{"formula": "Al2Sc", "sg": "Fd-3m", "case": "interstitial Al", "xc": "RPBE + dilute-defect thermodynamics", "remark": "not checked against measurements; a host atom left its site as it relaxed", "effective E_f of the defect in stoichiometric material at low T [eV]": 3.51}
{"formula": "4H-carborundum", "case": "complex formed by P replacing C and N replacing C, 4H polytype, charge +1, spin 1/2, on the hexagonal site of C and the hexagonal site of C, about C1 symmetry, nucleus: Si with 3 C at 1.87 to 1.89 Å and 1 N at 1.90 Å, 2.74 Å from the atom with the most spin", "xc": "HSE06", "remark": "sensitive to the k-mesh; the isotropic part lacks core polarization", "²⁹Si isotropic hf coupling (Axx + Ayy + Azz)/3 [MHz]": 3.46, "²⁹Si dipolar hyperfine coupling T (A∥ = a_iso + 2T) [MHz]": -5.56}
{"formula": "amorphous In-Ga-Zn oxide (In:Ga:Zn = 2:1:2)", "case": "Zn atom (bonded to 3 O; to 4 O without the defect; 3.84 Å from the defect) at interstitial H (charge -1; as a hydroxyl; nearest metals Zn at 2.5 Å, In at 2.7 Å, Ga at 2.7 Å, Ga at 2.9 Å and Ga at 3.0 Å)", "xc": "HSE06 on r2SCAN geometries", "remark": "such values missed their lab check; a learned potential made the glass; it may ionize in a larger cell; metals trap two of the electrons, and in HSE06 such forms are almost never as stable as charge +1; includes a lasting rearrangement of the glass; the sign means little, as η is near 1", "⁶⁷Zn NMR quadrupolar coupling parameter C_Q [MHz]": 17.7}
{"formula": "Cu_4 cluster adsorbed on Ir(111)", "case": "no reaction with the surface", "xc": "r2SCAN+rVV10", "remark": "this method missed its lab check", "energy of the heaped or upright form less the flat-lying form [eV]": 0.87}
{"formula": "reduced-density amorphous InGaZnO4 (ρ = 4.75 g cm⁻³)", "case": "O atom (bonded to 1 In, 1 Ga and 2 Zn at 1.90 to 2.17 Å), melt-quench model no. 8, without defects", "xc": "LAK on r2SCAN geometries", "remark": "such values missed their lab check; a learned potential made the glass; the sign means little, as η is near 1", "¹⁷O quadrupolar coupling constant C_Q [MHz]": -2.01}
{"formula": "wurtzite GaN containing 33.3 at.% gadolinium relative to total cations", "case": "(0001) film, equibiaxial strain 0%, one SQS realization (Ga32Gd16N48), single polarization domain", "xc": "LDA", "remark": "not checked against measurements", "elastic tensor component C11 [GPa]": 229, "elastic tensor component C12 [GPa]": 126, "elastic tensor component C13 [GPa]": 121, "elastic tensor component C33 [GPa]": 224, "elastic tensor component C44 [GPa]": 57}
{"formula": "short-circuited capacitor of tetragonal P4mm BaTiO3(001) with Co-terminated CoAl(001) electrodes", "case": "16 cation planes thick, ending in TiO2 below and BaO above, CsCl-type CoAl strained to fit the film, abrupt single-domain model", "xc": "LDA on r2SCAN+rVV10 geometries", "remark": "not checked against measurements; carriers spilled into the film in r2SCAN+rVV10, so barriers and fields reflect a pinned band edge, not the interface; sensitive to spin", "ΔΦBn (mean of top and bottom interfaces, up minus down polarization) [eV]": 0.00}
{"formula": "polar orthorhombic (Pca21) Hf0.5Zr0.5O2 with Y on 6.25% of the cation sites and compensating vacancies on 1.56% of the O sites", "case": "clamped to the polar phase's (001) plane at +2% biaxial strain, in its own lowest orientation, one quasi-random Hf15Zr15Y2O63 cell", "xc": "r2SCAN+rVV10", "effective CN of Y": 6.3, "average length of bonds to Y [Å]": 2.270, "effective CN of Hf": 6.6, "average length of bonds to Hf [Å]": 2.139, "effective CN of Zr": 6.5, "average length of bonds to Zr [Å]": 2.148}
{"formula": "SiO2 on Si(110)", "case": "Si atom (bonded to 4 O at 1.59 to 1.81 Å; 3.1 Å from the defect's centre; 5.0 Å into the amorphous SiO2 from the interface) at a Si dangling bond (backed by three O) (charge +1; 4.0 Å into the amorphous SiO2 from the interface) in a stack", "xc": "r2SCAN ΔSCF on HSE06 geometries", "remark": "atoms' shifts narrowly missed their lab check; one small model of the interface; atoms move off their sites; a final state kept from drawing electrons into an empty level; the frozen core made Si's shifts 12% too large in test molecules; includes this model's interface dipole", "Si 2p CLS vs. the average BE inside defect-free Si [eV]": 5.55}
{"formula": "slab model of the orthorhombic Pca21 ZrO2 (110) surface (free-standing, 8 cation layers)", "case": "polar along c, each face carrying 2 H2O per 37 Å² surface cell", "xc": "LDA on r2SCAN+rVV10 geometries", "remark": "not checked against measurements", "energy above the monoclinic bulk (space group P21/c), with H2O referenced to the free molecule at 0 K [meV per cation]": 35.4, "energy of the uncleaved crystal above the bulk monoclinic phase (space group P21/c) [meV per cation]": 40.1}
{"formula": "O vacancy in the near-interface region of crystalline monoclinic HfO2(001) on amorphous SiO2", "case": "6.0 Å into the amorphous SiO2 from interface 1, total charge 0, reaction: Si-Si + H2O → Si-OH + H-Si", "xc": "RPBE", "remark": "one path at one site in one model; may include a change elsewhere in the stack; not checked against measurements", "forward reaction barrier [eV]": 1.77, "activation energy for the reverse reaction, Ea,r [eV]": 2.28, "reaction energy [eV]": -0.51}
{"formula": "dissociative electron attachment to gas-phase CrOF yielding O⁻ and CrF", "xc": "PBE0-D3(BJ)//ωB97X-D3(BJ)", "remark": "not checked against measurements", "0 K thermochemical limit for the reaction [eV]": 3.43}
{"formula": "clean NiAl(110) surface", "case": "surface Ni atom (bonded to 6 Al and 3 Ni, and to S of the adsorbate; 0.1 Å below the adsorbate-free surface's top heavy atom) beside intact adsorbed thiophene, surface coverage 1.08 nm⁻²", "xc": "PBEsol ΔSCF on r2SCAN+rVV10 geometries", "remark": "its lab check passed, but had no case like this", "Ni 2p3/2 core-level binding energy (CLBE, Fermi-level reference, aligned to one measured peak) [eV]": 852.85, "ΔEB(Ni 2p3/2) relative to the substrate line [eV]": -0.03}
{"formula": "clean W(110) surface", "case": "reaction HfCp(NMe2)3 → Hf(C5H5)(NMe2)2* + NMe2* (HfCp(NMe2)3 = (cyclopentadienyl)tris(dimethylamido)hafnium) at a full inhibitor layer of benzotriazole (bound by benzotriazole → C6H5N3*; 2.0 per nm²), 1.48 nm² surface unit cell, gas-phase pressure of 10 Pa", "xc": "transition-state theory on rev-vdW-DF2//r2SCAN+rVV10", "remark": "not checked against measurements; an unconfirmed saddle; the product can fall back, so it assumes a further step that takes 1 s; with estimated vibrations", "common logarithm of the net per-site reaction rate in s⁻¹ at 150 °C, competition from other reactions ignored": -26.3, "common logarithm of the net per-site reaction rate in s⁻¹ at 250 °C, competition from other reactions ignored": -25.1, "common logarithm of the net per-site reaction rate in s⁻¹ at 350 °C, competition from other reactions ignored": -24.2}
{"formula": "gaseous PbH4", "case": "name: lead tetrahydride", "xc": "B2GP-PLYP-D3(BJ)//ωB97X-D3(BJ)", "remark": "not checked against measurements", "vertical ionization energy [eV]": 10.97, "adiabatic ionization energy (cation is a weakly bound complex of fragments) [eV]": 8.18}
{"formula": "Mo_i in amorphous SiO2", "case": "q = 0, mean over supercells", "xc": "r²SCAN", "remark": "a learned potential made the glass", "Q_Bader(Mo) at the initial minimum of the migration path [e]": 1.01, "total spin moment at the initial state (IS) of the hop [μB]": 4, "closest-atom distance from Mo at the starting site for migration [Å]": 1.97, "network deformation energy of the glass in the initial configuration of the diffusion hop [eV]": 5.77}
{"formula": "initially clean bixbyite In2O3(111) after adsorption of 6.8 HBr/nm²", "case": "surface unit cell of 1.78 nm²", "xc": "HSE06//r2SCAN+rVV10", "remark": "a rebuilt layer, which a real surface needn't reach", "shift of the vacuum level from the unmodified surface, relative to the potential deep in the slab [eV]": 1.66}
{"formula": "transition structure for formation of TiHBr3 and SiBr(CH3)3 via gas-phase ligand exchange of TiBr4 with SiH(CH3)3", "case": "reaction path with 2S+1 = 1", "xc": "ωB97X-D3(BJ)", "magnitude of ν_imag [cm^-1]": 148, "r(Ti–Si) for the extra bond linking the two reactants [Å]": 3.09, "Mayer bond order (MBO) of the additional Ti–Si bond linking the reactants": 0.23, "overall charge on the first reactant's atoms by Hirshfeld (stockholder) partitioning [e]": -0.14}
{"formula": "gas-phase reaction InMe2Cl + HF → InMeFCl + CH4", "xc": "ωB97M(2)//PBE0-D3(BJ)", "remark": "not checked against measurements; the barrier from the reactants' complex may be much higher", "enthalpy of activation at 298 K (one step, relative to separated reactants) [kJ mol⁻¹]": 30.8}
{"formula": "elemental tantalum", "sg": "Im-3m, #229", "case": "hop of a single Ga impurity into an adjacent Ta vacancy, d = 2.86 Å, Δ(x, y, z) = (0.5, 0.5, 0.5) in fractional coordinates", "xc": "r2SCAN + a wind-force scattering model", "remark": "this method missed its lab check; its sign is often wrong in transition metals", "wind effective charge–resistivity product K for current along the hop direction (negative if the atom is pushed with the electrons) [μΩ cm]": 82}
{"formula": "the reaction Co(CH2CHCH2)(CO)3(g) + 4 SiH2I2(g) → CoSi2(s) + 2 SiI4(g) + CH3CHCH2(g) + 3 CO(g) + 7/2 H2(g)", "xc": "ωB97M-V with measured sublimation enthalpies and rev-vdW-DF2's formation energy of the solid", "remark": "this method missed its lab check", "reaction enthalpy at 298 K [eV]": -2.03}
{"formula": "Ga DB (As_2O back-bonded) near Al2O3/GaAs(001) with Ga termination", "case": "0.7 Å into the GaAs from interface 1, the upper cation-terminated (001) face of GaAs against Al2O3, Fermi level at the VBM of GaAs, against H2 molecules", "xc": "r²SCAN", "remark": "one site in one model; not checked against measurements", "formation energy starting from the H-saturated site, charge state q = +1 [eV]": 0.07, "formation energy starting from the H-saturated site, charge state q = 0 [eV]": 0.85, "formation energy starting from the H-saturated site, charge state q = -1 [eV]": 1.76}
{"formula": "CH3-terminated amorphous SiO2 (4.1 Si-CH3 nm⁻²)", "case": "C atom (in a molecule with no bond to the surface; bonded to 3 H and O; one of 3 alike) of intact adsorbed SiPh(OMe)3, surface coverage 0.69 nm⁻²", "xc": "r2SCAN+rVV10", "remark": "one small patch, and a learned potential made the glass", "min. C-H bond distance [Å]": 1.09, "length of the longest carbon–hydrogen bond [Å]": 1.10, "length of the C–O bond [Å]": 1.42, "z coordinate relative to the highest non-hydrogen atom of the slab without adsorbate [Å]": 3.1}
{"formula": "HfO2:Pr (Pca2₁, 6.25% cation-site substitution, 1.56% of O sites vacant for charge balance)", "case": "zero pressure, one Hf30Pr2O63 SQS", "xc": "r2SCAN+rVV10", "mean qB(Pr) [e]": 2.21, "mean qB(Hf) [e]": 2.73, "mean qB(O) [e]": -1.37}
{"formula": "B2 CuSc", "xc": "r²SCAN", "remark": "not checked against measurements", "resistivity–mean free path product, constant-λ approximation [×10⁻¹⁶ Ω m²]": 9.32}
{"formula": "Si", "sg": "Fd-3m", "case": "interstitial O at the Frank partial of interstitial type, Burgers vector 1/3⟨111⟩, line along ⟨110⟩, fault plane (111), core structure: 5/7 ring, with every atom fourfold, one defect per 15.4 Å of line", "xc": "r²SCAN", "dNN(O) at the dislocation core, q = 0 [Å]": 1.65, "Loewdin partial charge of the oxygen atom at the dislocation core, for overall defect charge 0 [e]": -0.79, "distance from the dislocation core center to the most stable site, q = 0 [Å]": 2.8, "percentage excess in Voronoi volume, in the pristine core, at its preferred site in charge state 0 [%]": 3.8}
{"formula": "gas-phase reaction Fe(CO)4(PH3) → Fe(CO)4 + PH3", "xc": "ωB97M(2)//PBE0-D3(BJ)", "remark": "this method missed its lab check; far from the other functionals; a ground state's spin is unsure", "BDE_298 [kJ mol⁻¹]": 243.9}
{"formula": "bare Ru(0001)", "case": "reaction [C5H14NSi]* + Ru(EtCp)(NC4H4) → EtCp* + [C5H14NSi]Ru(NC4H4)* (Ru(EtCp)(NC4H4) = (ethylcyclopentadienyl)(pyrrolyl)ruthenium) at a full inhibitor layer of (dimethylamino)trimethylsilane (bound by SiMe3(NMe2) → SiC5H14N* + ½ H2; 1.9 per nm²), 1.57 nm² cell, gas at 10 Pa", "xc": "transition-state theory on rev-vdW-DF2//r2SCAN+rVV10", "remark": "not checked against measurements; from a constrained structure, not a true saddle; with estimated vibrations", "log10[k(250 °C)/s⁻¹] for the adsorbed precursor state reacting": -34.1}
{"formula": "Re monomer at an A step, the kind with square microfacets, on Re(0001)", "xc": "RPBE", "remark": "the same calculation in r2SCAN+rVV10 missed its lab check on metal adatoms", "energy change on adsorbing a free atom at the step's foot (negative if bound) [eV]": -6.814}
{"formula": "O3 adsorbed on bare Pd(111)", "case": "coverage 0.95 per nm², reacted: split into O2 (on Pd) and O (on Pd), 1 O-O bond opened", "xc": "r2SCAN+rVV10", "remark": "this method missed its lab check; other products may be lower", "reactive chemisorption energy, gas-phase reference (negative = exothermic) [eV]": -4.21}
{"formula": "the gas-phase reaction Al(OH)3 → Al(OH)2 + OH", "xc": "a collision-limit estimate on ωB97M-V//PBE0-D3(BJ)", "remark": "not checked against measurements", "log10 of the upper limit to the high-pressure-limit rate constant (s⁻¹) at 200 °C": -41.5, "log10 of the upper limit to the high-pressure-limit rate constant (s⁻¹) at 300 °C": -31.1, "log10 of the upper limit to the high-pressure-limit rate constant (s⁻¹) at 400 °C": -23.8}
{"formula": "formation of Si(OH)4 and SiH3(NHSiH3) from H2O and Si(OH)3(N(SiH3)2) in an aqueous medium", "case": "un-ionized molecules at 1 M in pure water, without explicit solvation", "xc": "ωB97M-V/C-PCM//B3LYP-D4", "remark": "checked against only a few measurements", "ΔG at 25 °C [kJ mol⁻¹]": -42.1}